First-principles data

| Crystal | Case | Theory | Remark | Result |
|---|---|---|---|---|
| amorphous In-Ga-Zn-O (In:Ga:Zn = 4:2:3) | 96 O atoms, quenched structure 2, no defects | r2SCAN meta-GGA | such values missed their lab check; a learned potential made the glass | mean size of the quadrupole coupling C_Q of ¹⁷O (over all) 3.61 MHz; mean size of the quadrupole coupling C_Q of ¹⁷O (over the 40 bonded to 3 metals) 4.89 MHz; mean size of the quadrupole coupling C_Q of ¹⁷O (over the 56 bonded to 4 metals) 2.70 MHz |
| amorphous InGaZnO4 of low density (5.53 g/cm³) | 96 O atoms, defect-free, quenched sample 6 | HSE06 on r2SCAN geometries | such values missed their lab check; a learned potential made the glass | mean size of the quadrupole coupling C_Q of ¹⁷O (over all) 4.18 MHz; mean size of the quadrupole coupling C_Q of ¹⁷O (over the 56 bonded to 3 metals) 5.16 MHz; mean size of the quadrupole coupling C_Q of ¹⁷O (over the 39 bonded to 4 metals) 2.75 MHz |